When orthorhombic AsInSe (space group Pbam) is calculated with HSE06 with spin-orbit coupling, the calculated energy gap is 1.2 eV. We ran DFT-HSE06 on Te4O9 (space group R-3) and found that its calculated energy gap is 3.6 eV. When CsAuSe2 (space group P4/mbm) is calculated with DFT-HSE06, the calculated energy gap is 1.8 eV. When rhombohedral Cl₁₂CoSc₇ (space group R3̄) is calculated with DFT-HSE06, the calculated energy gap is 0.6 eV. We ran DD-RSH-CAM with spin-orbit coupling on orthorhombic Cs₃O₄Ta (space group Pnma) and found that its calculated energy gap is 7.3 eV. When CdTa2O6 (space group Pbcn) is calculated with DFT-HSE06, the calculated energy gap is 5.7 eV. We ran DFT-HSE06 on cubic BiNd₃O₆ (space group Ia3̄) (remark: 4f levels left out) and found that its calculated energy gap is 3.5 eV. When MnAu8Sc7S16 (space group C2/m) is calculated with r²SCANh, the calculated energy gap is 0.8 eV. When triclinic Al₄AsCu₈In₄Te₁₅ (space group P1) is calculated with HSEsol, the calculated energy gap is 0.0 eV. We ran DD-RSH-CAM with spin-orbit coupling on tetragonal Ag₂GeMgS₄ (space group I4̄) and found that its calculated energy gap is 3.1 eV. We ran DFT-r2SCAN on orthorhombic C₂TaY (space group Pnma) and found that its calculated energy gap is 0.0 eV. When TeSeO4 (space group Ima2) is calculated with DD-r²SCANH with spin-orbit coupling, the calculated energy gap is 5.0 eV. We ran DFT-HSE06 on MnWO4 (space group P2/c) and found that its calculated energy gap is 3.1 eV. We ran HSEsol on monoclinic BeMg₁₅S₈Te₈ (space group C2) and found that its calculated energy gap is 3.3 eV. We ran r²SCAN+rVV10 on monoclinic NbSe₄Zr (space group P2/m) and found that its calculated energy gap is 0.0 eV. We ran PBE0 on triclinic CeO₃₂Zr₁₅ (space group P1) and found that its calculated energy gap is 4.9 eV.